First-principles data

Crystal  Case  Functional  Remark  Result
amorphous InGaZnO4 of low density (5.24 g/cm³)  defect-free, quenched sample 2  r2SCAN ΔSCF  such values missed their lab check; a learned potential made the glass  change in the site-averaged binding-energy spacing ΔE<sub>B</sub>(O 1s − In 3d) on going from crystalline In<sub>2</sub>O<sub>3</sub> to the sample 0.16 eV; shift in the mean binding-energy separation (O 1s minus Ga 2p) with respect to crystalline β-Ga<sub>2</sub>O<sub>3</sub> -0.27 eV; change in the site-averaged binding-energy spacing ΔE<sub>B</sub>(O 1s − Zn 2p) on going from crystalline ZnO to the sample -0.30 eV
amorphous In-Ga-Zn oxide (In:Ga:Zn = 4:2:3)  defect-free  HSE06 ΔSCF on r2SCAN geometries  such values missed their lab check; a learned potential made the glass  change in the mean binding-energy difference O 1s less In 3d (relative to crystalline In2O3, highest of 6 quenched samples) 0.14 eV; 1 × standard deviation of the change in the average binding-energy difference, O 1s minus In 3d, over 6 melt-quenched models 0.06 eV; change in the mean binding-energy difference O 1s less Zn 2p (relative to crystalline ZnO, mean over 6 quenched samples) -0.28 eV; change in the mean binding-energy difference O 1s less Zn 2p (relative to crystalline ZnO, lowest of 6 quenched samples) -0.37 eV; change in the mean binding-energy difference O 1s less Zn 2p (relative to crystalline ZnO, highest of 6 quenched samples) -0.17 eV; 1 × standard deviation of the change in the average binding-energy difference, O 1s minus Zn 2p, over 6 melt-quenched models 0.08 eV